crystal, symmetry, case, method, remark, result, expt.
hexagonal Cd4Sb2Se, P-6m2, -, r²SCAN, -, electronic DOS in a window of about ±0.2 eV centered on the Fermi energy 0.131 states/eV per atom, -
L11 CoPt, R-3m, -, GGA-PBEsol, -, electronic DOS in a window of about ±0.2 eV centered on the Fermi energy 1.089 states/eV per atom; mean Fermi speed 3.843 10⁵ m/s; spin polarization near the Fermi level -64.98 %; maximum site-projected spin moment 1.913 μ_B, "CoPt (CuAuI type, P4/mmm): ordered moment = 1.6 μB (for Co, ordered)"
Si2C3, R-3m, -, rev-vdW-DF2, -, electronic DOS in a window of about ±0.2 eV centered on the Fermi energy 0.203 states/eV per atom, -
trigonal Sn2InAu, P-3m1, -, r2SCAN+D3(BJ), -, electronic DOS in a window of about ±0.2 eV centered on the Fermi energy 0.326 states/eV per atom; mean Fermi speed 9.664 10⁵ m/s, -
NiAl7, Cmmm, -2% uniaxial strain along [100], GGA-PBE, -, electronic DOS in a window of about ±0.2 eV centered on the Fermi energy 0.389 states/eV per atom; E_strain 2.323 meV/atom; stress along the uniaxial loading direction (positive for tension) -1.783 GPa, -
trigonal molybdenum disulfide (MoS2), P-3m1, cell parameters taken from MoSe2, LAK, -, electronic DOS in a window of about ±0.2 eV centered on the Fermi energy 0.401 states/eV per atom, -
hexagonal hafnium diboride, -, -, GGA-PBEsol, -, electronic DOS in a window of about ±0.2 eV centered on the Fermi energy 0.092 states/eV per atom, -
Zr3VC4, Pm-3m, "+2% biaxial strain in the (110) plane, other dimensions held", DFT-LDA, -, electronic DOS in a window of about ±0.2 eV centered on the Fermi energy 0.352 states/eV per atom; E_strain 17.84 meV/atom; ⟨σ∥⟩ (tension positive) 11.75 GPa, -
monoclinic Pd4Pt2Ge2Si, Pm, -, GGA-PBEsol, -, electronic DOS in a window of about ±0.2 eV centered on the Fermi energy 0.218 states/eV per atom, -
trigonal Al2Ni, P-3m1, uniaxial strain ∥ [0001]: -2.4%, PW91, -, electronic DOS in a window of about ±0.2 eV centered on the Fermi energy 0.405 states/eV per atom, -
tetragonal Al3Ag2Ni, P4/mmm, (001) plane strained biaxially by -0.75%, WC, -, electronic DOS in a window of about ±0.2 eV centered on the Fermi energy 0.305 states/eV per atom, -
SnSTe, -, "two-dimensional crystal, cell parameters taken from WSTe", GGA-PBE, -, electronic DOS in a window of about ±0.2 eV centered on the Fermi energy 0.472 states/eV per atom, -
CuGaSe2, Pmn21, -, GGA-PBEsol, -, electronic DOS in a window of about ±0.2 eV centered on the Fermi energy 0.044 states/eV per atom, -
trigonal AlBCSe, P3m1, -, r2SCAN+rVV10, -, electronic DOS in a window of about ±0.2 eV centered on the Fermi energy 0.207 states/eV per atom; mean Fermi speed 10.72 10⁵ m/s, -
MnFeNi6, P4/mmm, -, DFT-LDA, doubtful, electronic DOS in a window of about ±0.2 eV centered on the Fermi energy 0.917 states/eV per atom, -
TiSSe, -, "two-dimensional crystal, uniaxially strained in-plane by -1.5%, normal to a shortest lattice vector", WC, -, electronic DOS in a window of about ±0.2 eV centered on the Fermi energy 0.280 states/eV per atom, -